Computed values

rev-vdW-DF2 predicts that GaAl2BN4 in Pmm2 has a hole mass (harmonic mean over directions) of 2.165 m_e.

DFT-LDA gives GaAl₂Sb₃ in P3m1, #156 a hole mass (harmonic mean over directions) of 0.119 m_e.

PBE+D3(BJ) predicts that Ga₈Se₅S₃ in P3m1, #156 has a hole mass (harmonic mean over directions) of 0.286 m_e.

GGA-PBEsol predicts that silver sulfoiodide in R3, #146 has a hole mass (harmonic mean over directions) of 0.963 m_e.

GGA-PBE gives SeSi₃O₈ in C2, #5 (remark: doubtful) a hole mass (harmonic mean over directions) of 2.752 m_e.

GGA-PBE predicts that InGaAlP₃ in Imm2, #44 has a hole mass (harmonic mean over directions) of 0.238 m_e.

GGA-PBEsol gives CuAgAl₂Se₄ in I-4, #82 ((001) plane strained biaxially by +2%) a hole mass (harmonic mean over directions) of 0.348 m_e, an energy relative to the unstrained cell of 3.560 meV/atom and a mean in-plane stress, positive in tension of 1.255 GPa.

GGA-PBE predicts that Ag₂TaNbO₆ in C2, #5 has a hole mass (harmonic mean over directions) of 1.340 m_e.